First-principles data

1. ZrSe2 [R-3m], on the lattice of ZrS2: HSE06+D3(BJ) density of states within about 0.2 eV of the Fermi level 0.056 states/eV per atom
2. RuIn2 [Fddd]: HSE06 density of states within about 0.2 eV of the Fermi level 0.086 states/eV per atom
3. ZnAuTi [#194]: WC density of states within about 0.2 eV of the Fermi level 0.607 states/eV per atom
4. VNbCN [I41md]: rSCAN density of states within about 0.2 eV of the Fermi level 0.654 states/eV per atom
5. VFe4Pd [F-43m]: r2SCAN (remark: doubtful) density of states within about 0.2 eV of the Fermi level 0.591 states/eV per atom, spin polarisation near the Fermi level -55.50 %, largest spin moment on one atom 2.757 μB
6. InPd2Au3 [#187]: HSE06 density of states within about 0.2 eV of the Fermi level 0.269 states/eV per atom
7. Sn2PtCdO6 [#65], ε_[001] = -1.5%, uniaxial: PBEsol density of states within about 0.2 eV of the Fermi level 0.074 states/eV per atom, energy relative to the unstrained cell 1.950 meV/atom, uniaxial stress, positive in tension -3.282 GPa
8. fluorite-type cobalt disilicide [#225], ε_[111] = -1%, uniaxial: HSE06 density of states within about 0.2 eV of the Fermi level 0.258 states/eV per atom, mean Fermi velocity 9.777 10⁵ m/s, energy relative to the unstrained cell 0.962 meV/atom, uniaxial stress, positive in tension -2.655 GPa
9. ScSbSe [#129], ε_[001] = +3%, uniaxial: HISS+SOC density of states within about 0.2 eV of the Fermi level 0.339 states/eV per atom, energy relative to the unstrained cell 7.101 meV/atom, uniaxial stress, positive in tension 2.973 GPa
10. NbMoVS6 [#8], +1% isotropic strain within the (001) plane: r2SCAN density of states within about 0.2 eV of the Fermi level 0.393 states/eV per atom
11. SnZn2Mg3 [#123]: r2SCAN+SOC density of states within about 0.2 eV of the Fermi level 0.358 states/eV per atom
12. MoYC2 [#194]: LDA density of states within about 0.2 eV of the Fermi level 0.433 states/eV per atom
13. GaSiSb [P-3m1]: PBEsol density of states within about 0.2 eV of the Fermi level 0.082 states/eV per atom, shear modulus (Hill average) 35.02 GPa, Young's modulus (Hill average) 87.99 GPa, elastic constant C11 105.7 GPa, elastic constant C12 38.65 GPa, elastic constant C13 30.25 GPa
14. TiHfSi [#129], ε_[110] = +1.6%, uniaxial: LDA density of states within about 0.2 eV of the Fermi level 0.797 states/eV per atom, energy relative to the unstrained cell 2.727 meV/atom, uniaxial stress, positive in tension 3.585 GPa
15. ordered Mg0.5Hg0.5S [#141]: WC density of states within about 0.2 eV of the Fermi level 0.151 states/eV per atom
16. Hf5Pd [P4/mmm]: r2SCAN density of states within about 0.2 eV of the Fermi level 0.945 states/eV per atom
17. Pt3NiTa6 [#38], -0.75% isotropic strain within the (100) plane: HSE12s density of states within about 0.2 eV of the Fermi level 0.621 states/eV per atom, energy relative to the unstrained cell 2.691 meV/atom, mean in-plane stress, positive in tension -3.262 GPa
18. TiV2C2 [Immm]: HSE06 density of states within about 0.2 eV of the Fermi level 0.272 states/eV per atom, shear modulus (Hill average) 157.3 GPa, Young's modulus (Hill average) 382.9 GPa, Poisson's ratio (Hill average) 0.217, longitudinal speed of sound in a polycrystal 9.029 km/s, transverse speed of sound in a polycrystal 5.428 km/s
19. Al3PdCa3Ge2 [#189]: r2SCAN (remark: doubtful) density of states within about 0.2 eV of the Fermi level 0.392 states/eV per atom
20. TiMoGe2Si2 [C2]: LDA density of states within about 0.2 eV of the Fermi level 0.413 states/eV per atom
21. Zn3Mo [#123], at the lattice parameters of TaZn3: LDA density of states within about 0.2 eV of the Fermi level 0.759 states/eV per atom, mean Fermi velocity 3.622 10⁵ m/s
22. AlCoIrTi [#216], under an applied pressure of 12 GPa: HSE06 density of states within about 0.2 eV of the Fermi level 0.196 states/eV per atom, spin polarisation near the Fermi level 100 %, largest spin moment on one atom 1.530 μB
23. Cu3Au-type Ni3Mn, ε = +2% along [001], all other strain components zero: PBEsol density of states within about 0.2 eV of the Fermi level 1.118 states/eV per atom, mean Fermi velocity 2.424 10⁵ m/s, spin polarisation near the Fermi level 11.81 %, largest spin moment on one atom 3.109 μB, energy relative to the unstrained cell 3.687 meV/atom, uniaxial stress, positive in tension 5.502 GPa; vs observed: unstrained Ni3Mn (Cu3Au type, ordered, Pm-3m): ordered moment 3.18 μB (for Mn, 298 K, neutron diffraction)
24. Ag4V3 [#191]: LDA density of states within about 0.2 eV of the Fermi level 0.663 states/eV per atom